First-principles data

hcp Ru twin boundary with twin plane (21-34) / LAK + Landauer transport (remark: the same calculation in r2SCAN missed its lab check) / area-specific resistance 0.635 fΩ m² / ⟨R⟩, average electron reflection probability 52.2 % / areal Landauer conductance 0.8228 ×10¹⁵ S/m²
diamond cubic Si, F_{Si}, q = 0, S = 1/2, F displaced from the lattice site, akin to an interstitial–vacancy complex, defect density 1e20 cm⁻³ / PBEsol (partly with r²SCAN force constants) + T-matrix and Boltzmann transport (remark: the same calculation in r2SCAN missed its lab check; leaves out scattering by the defect's spin or reorientation; rough, as its spin state depends on the k-points; rough, as an atom is too loosely held to be harmonic) / mean phonon relaxation rate due to defect scattering at 1 THz 2.2 ns⁻¹ / mean phonon relaxation rate due to defect scattering at 1.5 THz 78 ns⁻¹ / mean phonon relaxation rate due to defect scattering at 2 THz 270 ns⁻¹ / mean phonon relaxation rate due to defect scattering at 3 THz 160 ns⁻¹ / mean phonon relaxation rate due to defect scattering at 4 THz 140 ns⁻¹ / mean phonon relaxation rate due to defect scattering at 6 THz 160 ns⁻¹
TiCl2 adsorbed on TiN(100) exposing both N and Ti atoms / rev-vdW-DF2 (remark: this method missed its lab check) / E_form (ref. Ti(s), HCl(g), H2(g)) -3.77 eV
InGaZnO4 (#10), V_{Zn}–Si_{Ga} pair, Ga and Zn ordered in rows, charge 0, spin 1/2, about C1 symmetry, nucleus: In with 6 O at 2.10 to 2.28 Å, 4.59 Å from the atom with the most spin / DD-PBE0 on HSE06 geometries (remark: this charge is never the stable one) / CQ(¹¹⁵In) 227 MHz / Voronoi atomic spin population ρ 0.000 electrons
α-quartz SiO2, Te_{O}, total magnetization (μB): 1 for q = +1, 0 for q = 0 / DFT-r2SCAN (remark: such values missed their lab check) / structural relaxation energy of the q = +1 state from the atomic positions of the q = 0 state 0.89 eV / Huang–Rhys factor in charge state +1, starting from the geometry of charge state 0 19 / effective phonon frequency ħΩ for charge state +1 in the +1/0 configuration coordinate diagram 33 meV / structural relaxation energy of the q = 0 state from the atomic positions of the q = +1 state 0.92 eV / Huang–Rhys factor in charge state 0, starting from the geometry of charge state +1 20 / effective phonon frequency ħΩ for charge state 0 in the +1/0 configuration coordinate diagram 34 meV
isolated slab with 4 metal-atom layers built from bulk P21/c HfO2 in the (-111) orientation, clean surface / LDA on r²SCAN+rVV10 geometries (remark: not checked against measurements) / γ_surf (mean of both faces) 1.40 J m⁻² / ΔE_tot w.r.t. the bulk P21/c phase 474.3 meV per cation / absolute difference in E_vac between the top and bottom surfaces 0.00 eV
bare Mo(110) slab, MoOCl4 adsorbed on a full inhibitor layer of acetylacetone (enol) (bound by Hacac → C5H7O2* + ½ H2; 3.3 per nm²), surface cell area 1.54 nm², p = 10 Pa / transition-state theory on r²SCAN+rVV10 (remark: not checked against measurements; each molecule is taken to wait as the bound ion; the adsorbed precursor is ionized, so this holds only at about one per cell; with estimated vibrations) / log10 θeq of the intact molecule at 400 °C, neglecting reactions 0.0
In-Ga-Zn oxide (amorphous, 1:2:1 metal atomic ratio), Ga atom (bonded to 4 O; 2.95 Å from the defect) at interstitial H (charge +1; as a hydroxyl; nearest metals Ga at 2.5 Å, In at 2.7 Å, Zn at 2.7 Å, In at 2.9 Å and Ga at 2.9 Å) / HSE06 on r²SCAN geometries (remark: such values missed their lab check; a learned potential made the glass) / quadrupole interaction constant C_Q of the ⁷¹Ga nucleus 14.0 MHz
bare W(110) slab, reaction Hf(NMe2)4 → C8H23HfN4* + H* (by C-H scission; Hf(NMe2)4 = tetrakis(dimethylamido)hafnium) at a full inhibitor layer of chlorotrimethylsilane (bound by SiMe3Cl → SiC3H9* + Cl*; 2.0 per nm²), surface cell area 1.48 nm², p = 10 Pa / transition-state theory on optB88-vdW//r²SCAN+rVV10 (remark: not checked against measurements; a product has no bond to the surface, and might desorb; assumes that the H is carried off; the inhibitors move aside, over an unknown barrier; with estimated vibrations) / log10 of the net rate per site in s⁻¹ at 150 °C, ignoring competing reactions -3.8 / log10 of the net rate per site in s⁻¹ at 250 °C, ignoring competing reactions -4.4 / log10 of the net rate per site in s⁻¹ at 350 °C, ignoring competing reactions -4.7